Calculated properties

1. cubic MgLaBaAsO₆ in F-43m: DFT (r2SCAN) ΔHf -2.75 eV/atom
2. La2SnTe in R-3m: DFT (r2SCAN) ΔHf -1.42 eV/atom
3. hexagonal Bi₂Tl in P6/mmm: r2SCAN+rVV10 ΔHf 0.00 eV/atom
4. TaNi in Cmcm: DFT (r2SCAN) ΔHf -0.18 eV/atom
5. trigonal Pt₂Ni₃Co in P-3m1: DFT (r2SCAN) ΔHf -0.02 eV/atom
6. orthorhombic Sn₂SiSe₄ in P2₁2₁2₁: r2SCAN+rVV10 ΔHf -0.46 eV/atom
7. tetragonal Be₆Mg₂Te₇Se in P-4m2: r2SCAN+rVV10 ΔHf -0.63 eV/atom
8. rhombohedral GaInI₃ in R-3: r2SCAN+rVV10 ΔHf -0.51 eV/atom
9. cubic ZrRaO₃ in Pm-3m: r2SCAN+rVV10 ΔHf -3.60 eV/atom
10. tetragonal RuCa₂N₂ in I4/mmm: DFT (r2SCAN) ΔHf -0.71 eV/atom
11. orthorhombic CoVSi in Pnma: DFT (r2SCAN) ΔHf -0.55 eV/atom
12. rhombohedral Ba₂RbIO₆ in R-3: DFT (r2SCAN) ΔHf -1.89 eV/atom
13. cubic SnS in P2₁3: r2SCAN+rVV10 ΔHf -0.47 eV/atom [experimental value: SnS (Pnma): formation enthalpy -24 kcal/mol (298 K)]
14. rhombohedral Lu₄Sr₃O₉ in R32: DFT (r2SCAN) ΔHf -3.48 eV/atom
15. tetragonal IrOs₂FeMn₂ in P4/mmm: DFT (r2SCAN) ΔHf -0.13 eV/atom
16. SrBiO3 in P42/n: DFT (r2SCAN) ΔHf -1.97 eV/atom
17. tetragonal ZnSiN₂ in P-4m2: hybrid DFT (HSE06) ΔHf -0.77 eV/atom
18. La5Ni11 in R3m: DFT (r2SCAN) ΔHf -0.25 eV/atom
19. Li6AcSb3 in R-3m: DFT (r2SCAN) ΔHf -0.91 eV/atom
20. orthorhombic Ni₆Y₅ in Cmmm: DFT (r2SCAN) ΔHf -0.37 eV/atom
21. tetragonal Zr₂S in P4/nmm: r2SCAN+rVV10 ΔHf -1.20 eV/atom
22. MnAuB in Cmcm: DFT (r2SCAN) ΔHf -0.22 eV/atom
23. tetragonal AlGaCuLiS₄ in I-4: r2SCAN+rVV10 ΔHf -1.08 eV/atom
24. rhombohedral Ho₃As₅O₁₂ in R3: hybrid DFT (HSE06) ΔHf -2.22 eV/atom